Simulation summary

When a pair made of a native oxygen interstitial and zirconium substituting for silicon (O_i–Zr_Si) in α-quartz silicon dioxide (charge +2, spin 1, about C1 symmetry, nucleus: O with 2 Si at 1.62 Å, 2.85 Å from the atom with the most spin) is calculated with PBEsol on HSE06 geometries, the isotropic ¹⁷O hyperfine constant A_iso is -2.58 MHz, the axial component of the ¹⁷O hyperfine tensor, (A∥ − A_iso)/2 is -1.69 MHz, the oxygen-17 quadrupole coupling constant (QCC) is -5.01 MHz and the Voronoi atomic spin population ρ is 0.018 electrons. We ran ωB97M-V//ωB97X-D3(BJ) on the gas-phase dissociation HfCp(OH)2⁺ → Hf(OH)2⁺ + Cp (remark: not checked against measurements) and found that its dissociation energy at 0 K is 5.00 eV. We ran LDA on r2SCAN+rVV10 geometries on the 180° DW on (10-10) in wurtzite-type ZnO (zigzag IDB*, -2% biaxial strain in the c-plane) (remark: not checked against measurements) and found that its DW energy is 215.5 mJ/m² and its Ea for one-step motion of the whole domain wall, per unit area is 340.1 mJ/m². When the gas-phase reaction WCl5 + H2O → WCl4(OH) + HCl is calculated with CCSD(T)//PBE0-D3(BJ) (remark: not checked against measurements; spin-orbit coupling is treated only roughly; the barrier from the reactants' complex may be much higher), the one-step activation enthalpy at 298 K relative to the separated reactants is 11.9 kJ/mol. When an O atom (bonded to 2 In and 1 Ga; 3.17 Å from the defect) at an O vacancy holding one H (charge -1; as H on metal; the missing O was bonded to 2 In and 1 Ga; nearest metals In at 1.4 Å, In at 1.9 Å, Ga at 2.2 Å, In at 3.4 Å and In at 3.4 Å) in amorphous In-Ga-O with In:Ga = 2:1 is calculated with r²SCAN (remark: such values missed their lab check; a learned potential made the glass; metals trap two of the electrons, and in HSE06 such forms are almost never as stable as charge +1), the ¹⁷O QCC (C_Q) is 4.54 MHz and the asymmetry parameter of the nuclear quadrupole interaction is 0.48. When an oxygen divacancy (VO–VO) in cubic yttria (charge +1, spin 1/2, about C2 symmetry, nucleus: Y with 5 O at 2.22 to 2.32 Å, 4.19 Å from the atom with the most spin, mean of 2 alike) is calculated with DD-PBE0 on HSE06 geometries, the Voronoi atomic spin population ρ is 0.112 electrons. We ran r²SCAN on Al at the Σ5 symmetric tilt grain boundary with [001] tilt axis and (210) GB plane in bcc Mo (most stable site, solute coverage of 1 atom per 0.89 nm²) and found that its shortest Al-Mo distance from the solute is 2.55 Å, its Al solute charge from Bader analysis is 1.36 e and its Voronoi atomic volume of segregated Al is 15.1 Å^3. We ran ωB97M(2)//PBE0-D3(BJ) on the gas-phase reaction BiH2(SiMe3) → BiH2 + SiMe3 (remark: not checked against measurements) and found that its bond dissociation energy at 298 K (as an enthalpy) is 234.3 kJ/mol.